First-principles data

- monoclinic HfO2 (P21/c), C on O's site next to interstitial H, on the O site with 4 Hf neighbours at a mean 2.20 Å, net spin 1 μB at charge -2 and 0 μB at charge -3: HSE06 (remark: one charge is never the lowest (negative U); the pair isn't bound at some charges; the host also self-traps holes; such energies were too low in their lab check) Eem for hole capture at q = -3 (vertical, if radiative) 2.20 eV, vertical absorption energy for exciting a valence band electron to the defect at charge -2 4.14 eV